Computed values

In₂IrLi (space group Fm3̄m, no. 225) was studied in rev-vdW-DF2, where its bulk modulus K equals 105 GPa.

Within DFT-PBEsol, germanium-I is found to have a bulk modulus K of 68 GPa. When it is measured, the bulk modulus is 77 GPa (diamond structure, single crystal).

Within DFT-PBE, face-centered cubic gold (P = 6 GPa) is found to have a bulk modulus K of 175 GPa. Experimentally, Au (fcc, Fm-3m) at ambient pressure has a bulk modulus of 167 GPa (298 K).

antiperovskite Ti3InC (space group Pm-3m) was studied in DFT-PBEsol, where its bulk modulus K equals 159 GPa.

Ru₂YP₂ (space group I4/mmm, no. 139) was studied in DFT-PBEsol, where its bulk modulus K equals 182 GPa.

Within PET-OMAD-S (machine-learned potential), TiY₃N₄ (space group Pm3̄m, no. 221) is found to have a bulk modulus K of 170 GPa.

rock-salt lithium bromide was studied in DFT-PBE, where its bulk modulus K equals 26 GPa. Experiment gives LiBr (Fm-3m) a bulk modulus of 23.8 GPa.

NiLiH₂ (space group P4/mmm, no. 123) was studied in DFT-PBEsol, where its bulk modulus K equals 120 GPa.

Within DFT-PBEsol, InAu2Sb (space group P-6m2) is found to have a bulk modulus K of 96 GPa.

PbAs₂O₆ (space group P3̄1m, no. 162) was studied in PET-OMAD-S (machine-learned potential), where its bulk modulus K equals 117 GPa.

Within DFT-PBEsol, L12 scandium trialuminide (space group Pm3̄m, no. 221) (P = 10 GPa) is found to have a bulk modulus K of 130 GPa. In experiments on ScAl3 (L1_2, Pm-3m) at ambient pressure, the bulk modulus is 99 GPa (298 K).

Within PET-OMAD-S (machine-learned potential), Al2BSb3 (space group P3m1) is found to have a bulk modulus K of 60 GPa.